Calculated properties

## ThAuGe [P63/mmc]
r2SCAN results
density: 12.08 g/cm³
cohesive energy: 5.22 eV/atom
states at Fermi level: 0.785 per eV per atom

## D019 Co3Mo
r2SCAN results
density: 9.82 g/cm³
energy above competing phases: 102 meV/atom
cohesive energy: 4.85 eV/atom
states at Fermi level: 0.69 per eV per atom

## columbite-type nickel niobate
r2SCAN+U results
density: 5.61 g/cm³
energy above competing phases: -41 meV/atom

## Al2BaS2Se2 [C2]
HSE06 results
density: 3.56 g/cm³
energy above competing phases: 16 meV/atom

## antimony pentoxide [C2/c]
r2SCAN results
density: 6.65 g/cm³
energy above competing phases: -127 meV/atom
cohesive energy: 4.17 eV/atom
experiment: density 6.7 g/cm³, cohesive energy 4.2 eV per atom

## Li2PdS2 [Cmc21]
r2SCAN results
density: 3.59 g/cm³
energy above competing phases: 83 meV/atom
cohesive energy: 3.64 eV/atom

## P4O6 [Cmcm]
r2SCAN+D4 results
density: 2.22 g/cm³
energy above competing phases: 203 meV/atom
experiment: P4O6 (P21/m): density 2.135 g/cm³ (294 K, dilatometry)

## Bi2PoS2 [P21/c]
r2SCAN+rVV10 results
density: 7.70 g/cm³
energy above competing phases: 97 meV/atom
cohesive energy: 3.00 eV/atom

## GeMn2 [I4/mmm]
r2SCAN results
density: 6.82 g/cm³
cohesive energy: 3.60 eV/atom
states at Fermi level: 0.507 per eV per atom

## BiCaF7 [P21]
r2SCAN results
density: 4.45 g/cm³
energy above competing phases: -32 meV/atom
cohesive energy: 3.91 eV/atom

## Ba2BiI4Rb3 [P63/mmc]
r2SCAN results
density: 4.17 g/cm³
energy above competing phases: 17 meV/atom
cohesive energy: 3.02 eV/atom

## Ge2Y3 [P4/mbm]
r2SCAN results
density: 5.59 g/cm³
energy above competing phases: 80 meV/atom
cohesive energy: 4.91 eV/atom
states at Fermi level: 0.54 per eV per atom

## Be8Si4Te3Zr9 [P-62m]
r2SCAN results
density: 5.76 g/cm³
energy above competing phases: -24 meV/atom
cohesive energy: 5.22 eV/atom
states at Fermi level: 0.34 per eV per atom

## Hf2S6Zr [P-31m]
r2SCAN+rVV10 results
density: 5.25 g/cm³
energy above competing phases: 0 meV/atom
cohesive energy: 6.00 eV/atom

## Pd3Pt3SiSn2 [P-62m]
r2SCAN results
density: 13.23 g/cm³
energy above competing phases: 17 meV/atom
cohesive energy: 5.10 eV/atom
states at Fermi level: 0.18 per eV per atom

## V2Ga5Al [P4/mmm]
r2SCAN results
density: 6.93 g/cm³
energy above competing phases: 41 meV/atom
cohesive energy: 3.60 eV/atom
states at Fermi level: 0.18 per eV per atom